Computed values

Formula & Symmetry & System & Method & Remark & Result \\
\hline
Mg2MoO5 & C2/m & interstitial He & r²SCAN & - & binding energy E$_{b}$ of one inserted He atom -0.09 eV; partial atomic volume of a single added He atom 3.4 Å3; change in total magnetic moment of the cell on adding one He atom 0.00 Bohr magnetons \\
Sr3AlO4F & I4/mcm & interstitial He & r²SCAN & in a cell of 18 atoms & binding energy E$_{b}$ of one inserted He atom -1.39 eV; partial atomic volume of a single added He atom 10.1 Å3 \\
Sc5Pd4Pt5ZnSn4 & R3m & interstitial He & r²SCAN & in a cell of 19 atoms & binding energy E$_{b}$ of one inserted He atom -0.91 eV; partial atomic volume of a single added He atom 4.7 Å3 \\
NaRh5P3 & Pnma & interstitial He & r²SCAN & - & binding energy E$_{b}$ of one inserted He atom -1.92 eV; partial atomic volume of a single added He atom 4.4 Å3; change in total magnetic moment of the cell on adding one He atom 0.00 Bohr magnetons \\
ZrPtGe & F$\bar{4}$3m & helium in an interstitial position & r²SCAN & in a cell of 12 atoms & binding energy E$_{b}$ of one inserted He atom -1.05 eV; partial atomic volume of a single added He atom 2.7 Å3 \\
Ca$_{3}$MnN$_{3}$ & P6$_{3}$/m & helium in an interstitial position & r²SCAN & - & binding energy E$_{b}$ of one inserted He atom -0.36 eV; partial atomic volume of a single added He atom 1.5 Å3; change in total magnetic moment of the cell on adding one He atom 0.00 Bohr magnetons \\
KTaN$_{2}$ & R3 & helium in an interstitial position & r²SCAN & - & binding energy E$_{b}$ of one inserted He atom -0.01 eV; partial atomic volume of a single added He atom 0.1 Å3; change in total magnetic moment of the cell on adding one He atom 0.00 Bohr magnetons \\
Hf$_{4}$Ir$_{2}$Pd$_{2}$Sn$_{2}$SbAs & R3m & helium in an interstitial position & r²SCAN & - & binding energy E$_{b}$ of one inserted He atom -0.94 eV; partial atomic volume of a single added He atom 2.3 Å3 \\